Calculated properties

## gaseous GaBr3(thf), name: tribromo(tetrahydrofuran)gallium
G0W0@ωB97X-D3(BJ)//ωB97X-D3(BJ) results
remark: not checked against measurements
ionisation energy of occupied level 20, counted from the highest, degenerate levels grouped: 23.8 eV
ionisation energy of occupied level 21, counted from the highest, degenerate levels grouped: 25.1 eV
ionisation energy of occupied level 22, counted from the highest, degenerate levels grouped: 26.2 eV
ionisation energy of occupied level 23, counted from the highest, degenerate levels grouped: 27.0 eV
ionisation energy of occupied level 24, counted from the highest, degenerate levels grouped: 27.0 eV
ionisation energy of occupied level 25, counted from the highest, degenerate levels grouped: 27.2 eV

## gaseous ZnMe(NC4H8), name: methyl(pyrrolidino)zinc
G0W0@ωB97X-D3(BJ)//ωB97X-D3(BJ) results
remark: not checked against measurements
ionisation energy of occupied level 20, counted from the highest, degenerate levels grouped: 22.8 eV
ionisation energy of occupied level 21, counted from the highest, degenerate levels grouped: 23.4 eV
ionisation energy of occupied level 22, counted from the highest, degenerate levels grouped: 27.4 eV